Calculations on a (110)-oriented surface of Ti$_3$Au$_5$ [P4/mmm] (4.8 Å film) with PBEsol+SOC (remark: doubtful: it includes the strain energy of another functional's geometry) yield a surface energy per unit area of 1.4 J/m^2.
With r²SCAN, we obtain for a (11-20)-oriented surface of KTlO$_2$ [R-3m] (6.9 Å film) a surface energy per unit area of 0.7 J/m^2.
Calculations on a (110)-oriented surface of AuZnGe [F-43m] (6.4 Å film) with r2SCAN+SOC (remark: doubtful: it includes the strain energy of another functional's geometry) yield a surface energy per unit area of 0.9 J/m^2.
With GGA-PBEsol, we obtain for a (010)-oriented surface of Y$_2$Fe$_2$CSn$_2$ [C2/m] (10.1 Å film) a surface energy per unit area of 1.8 J/m^2.
Calculations on the (11-20) surface of MgHgZn2S4 [R3m] (9.8 Å film) with PET-OMat-S (machine-learned potential) yield a surface energy per unit area of 0.3 J/m^2.
Calculations on a (100)-oriented surface of Ru$_2$Rh$_3$Pt$_4$ [C2/m] (10.9 Å film) with mBEEF (remark: doubtful: it includes the strain energy of another functional's geometry) yield a surface energy per unit area of 2.8 J/m^2.
With GGA-PBEsol, we obtain for a (100)-oriented surface of ScAgGa [Immm] (6.7 Å film) a surface energy per unit area of 1.5 J/m^2.
With HSE, we obtain for a (001)-oriented surface of Hf$_2$VC$_3$ [I4/mmm] (13.3 Å film) (remark: doubtful: it includes the strain energy of another functional's geometry) a surface energy per unit area of 1.6 J/m^2.
Calculations on a (010)-oriented surface of PbCuF$_4$ [C2/m] (11.5 Å film) with r²SCAN (remark: doubtful: it includes the strain energy of another functional's geometry) yield a surface energy per unit area of 0.7 J/m^2.
Calculations on a (100)-oriented surface of Nb$_5$Pd$_2$ [I4/mmm] (4.9 Å film) with r2SCAN+SOC (remark: doubtful: it includes the strain energy of another functional's geometry) yield a surface energy per unit area of 2.4 J/m^2.
With HSE, we obtain for a (001)-oriented surface of RbI$_3$ [Pnma] (14.7 Å film) a surface energy per unit area of 0.1 J/m^2.
Calculations on a (100)-oriented surface of CaMnSb$_2$ [P4/nmm] (4.3 Å film) with CHGNet 0.3.0 (machine-learned potential) (remark: not the ground state) yield a surface energy per unit area of 0.5 J/m^2.
Calculations on a (100)-oriented surface of Fe$_5$Co$_3$ [I4/mmm] (4.0 Å film) with r²SCAN yield a surface energy per unit area of 2.6 J/m^2.
Calculations on the (0001) surface of NbNi3 [P63/mmc] (8.5 Å film) with HSE (remark: doubtful: it includes the strain energy of another functional's geometry) yield a surface energy per unit area of 2.3 J/m^2.
With r²SCAN, we obtain for a (10-10)-oriented surface of Hf$_2$AlN MAX phase (13.7 Å film) a surface energy per unit area of 2.6 J/m^2.
With LDA (VWN), we obtain for a (110)-oriented surface of antifluorite Li$_2$S [Fm-3m] (22.1 Å film) (remark: doubtful: it includes the strain energy of another functional's geometry) a surface energy per unit area of 0.6 J/m^2.